Compound	Symmetry	Method	Remark	Energy of mixing ΔE_mix (reference states: CdIrO3 and HgIrO3, both in space group Cmcm) [meV/atom]
CdHgIr2O6	Amm2	MACE-MPA-0 (machine-learned potential)	doubtful: the cell and its end members may not have kept one structure	18.69